Simulation summary

Task: estimate the r2SCAN meta-GGA result for Nb15Si4N21 (P-6m2).
Answer: enthalpy of formation -1.28 eV per atom

Q: What does r2SCAN meta-GGA give for BeGaAlO4 (Pnma)?
A: The enthalpy of formation is -2.80 eV per atom.

Task: estimate the r2SCAN+U result for La3NdNi2Ti2O12 (P-1).
Answer: enthalpy of formation -3.22 eV per atom

Task: estimate the DFT (PBEsol) result for CaHf5TiTaCo7Sb8 (R3m).
Answer: enthalpy of formation -0.70 eV per atom